Task: estimate the PBEsol result for the Co-Ni-Ag compound CoNiAg2 (space group P-6m2).
Answer: average DOS within approximately ±0.2 eV of the Fermi level 1.077 states/eV per atom, spin polarisation in the vicinity of the Fermi level -61.14 % and largest on-site spin moment 1.815 Bohr magnetons

Q: What does HSE06 give for V2TaC2 (space group C2/c)?
A: The enthalpy of formation is -0.65 eV/atom.

Task: estimate the r2SCAN result for Ti8Ge (space group I4/mmm) (+2% uniaxial strain along [110]).
Answer: lattice constant a 8.800 Å, c-axis lattice parameter 3.915 Å, ρ 4.993 g cm⁻³, average nearest-neighbor distance ⟨d_NN⟩ 2.820 Å, shortest Ge–neighbor distance in the first coordination shell 2.800 Å and maximum first-shell Ge–neighbour separation r_max 2.921 Å

Q: What does MS-PBEl give for In3AsSb2 (space group P-3m1) (ordered P3m1 structure with 33% unlike-atom pairs) (remark: doubtful: a label or description may not fit the structure that was computed)?
A: The average DOS within approximately ±0.4 eV of the Fermi level is 0.526 states/eV per atom.

Task: estimate the HSE06+D3 result for C10H6Cl2N2S2 (space group P-1) (under 4 GPa).
Answer: lattice constant a 5.729 Å, cell length b 6.864 Å, c-axis lattice parameter 12.19 Å, ρ 2.057 g cm⁻³, average nearest-neighbor distance ⟨d_NN⟩ 1.293 Å and shortest N–neighbor distance in the first coordination shell 1.290 Å

Task: estimate the HSE06 result for the La-Zr compound LaZr (space group Pm-3m).
Answer: calculated bandgap energy 0.00 eV

Task: estimate the BEEF-vdW result for Ca3Cu2Hg2P4 (space group P-3m1) (remark: without LO-TO splitting).
Answer: highest phonon wavenumber at q = 0 (without LO–TO splitting) 254 1/cm

Task: estimate the r2SCAN result for the Pt-Au-Ni-Sn compound Pt3Au3NiSn (space group Amm2) (at the lattice parameters of Pd3Pt3NiSn).
Answer: average nearest-neighbor distance ⟨d_NN⟩ 2.709 Å and mean Au-site bond distance (CN = 12) 2.784 Å

Task: estimate the HSE06 result for PdAuAl2 (space group P-3m1).
Answer: average DOS within approximately ±0.4 eV of the Fermi level 0.345 states/eV per atom

Q: What does HSE06 give for Ca2GeSe4 (space group P2_1/m)?
A: The calculated bandgap energy is 2.15 eV.

Q: What does PBEsol give for Zr6CN5 (space group C2/m)?
A: The volume is 12.0 A^3/atom.

Q: What does r²SCAN+D3(BJ)-ATM give for C7H4I2Se (space group P2_1/m)?
A: The calculated smallest direct gap is 0.867 eV.

Task: estimate the r2SCAN result for ScFe6Ge4 (scandium iron germanide) (space group R-3m) (120° magnetic order).
Answer: average DOS within approximately ±0.4 eV of the Fermi level 0.829 states/eV per atom and largest on-site spin moment 2.418 Bohr magnetons

Task: estimate the PBEsol result for LaOs4As12 (lanthanum osmium arsenide) (space group Im-3) (under 6 GPa).
Answer: average DOS within approximately ±0.4 eV of the Fermi level 0.522 states/eV per atom

Q: What does PET-OMAD-S (machine-learned potential) give for Ca2MgNi4Al3 (space group P-4m2) (+1.6% uniaxial strain along [001])?
A: The volume is 17.0 A^3/atom.

Task: estimate the PBEsol result for CaAgZnSi2 (calcium silver zinc silicide) (space group I-4m2).
Answer: enthalpy of formation -0.36 eV/atom

Task: estimate the TPSS result for Bi2RuFeO6 (bismuth ruthenium iron oxide) (space group C2/m).
Answer: average DOS within approximately ±0.2 eV of the Fermi level 0.476 states/eV per atom, spin polarisation in the vicinity of the Fermi level -52.96 % and largest on-site spin moment 3.141 Bohr magnetons

Task: estimate the MS-B86bl result for the Hf-Zn-Al-Ga compound HfZn3AlGa2 (space group C2/c) (remark: doubtful: it includes the strain energy of another functional's geometry).
Answer: total energy minus that of the C2/m configuration in which 67% of pairs are unlike 2.175 meV/atom

Q: What does PET-MAD-S 1.6+D3(BJ) (machine-learned potential) give for Sr2SnF8 (strontium tin fluoride) (space group C2/m)?
A: The volume is 15.7 A^3/atom.

Task: estimate the r²SCANh result for LiH3O2 (space group C2/m) (biaxial ε_∥ = -0.75%, (001) plane).
Answer: calculated smallest direct gap 6.726 eV

Q: What does PBEsol give for KAlO2 (space group Pbca) (-0.8% biaxial strain in the (001) plane)?
A: The softest optical mode frequency at q = 0 (negative if unstable) is 23.02 1/cm, the orientationally averaged electronic relative permittivity ε_r,∞ is 2.774 and the zero-frequency electronic refractive index (directional average) is 1.665.
In experiments on unstrained KAlO2 (Pbca), the refractive index is 1.603 (at 589 nm).

Q: What does PBEsol give for Li3TeS3F (space group R3m)?
A: The softest optical mode frequency at q = 0 (negative if unstable) is 93.19 1/cm.

Task: estimate the HSE06 result for rhombohedral double perovskite Ba2BiSbO6 (biaxial ε_∥ = -1%, (0001) plane).
Answer: calculated smallest direct gap 4.025 eV, median optical excitation energy 9.173 eV, E(ε) − E(0) 2.392 meV/atom and average of the two in-plane principal stresses (tension taken as positive) -2.238 GPa

Q: What does MACE-MPA-0+D3(BJ) (machine-learned potential) give for COSe (space group R3m) (at the lattice parameters of COS)?
A: The C11 is 15.38 GPa, the C12 is 12.45 GPa, the C13 is 6.47 GPa, the C33 is 27.39 GPa and the C44 is -0.22 GPa.